Within r2SCAN meta-GGA, Bi2Pd3S2 [I213] is found to have an energy below which phonons contribute half of the electrical resistivity at 77 K of 6.3 meV.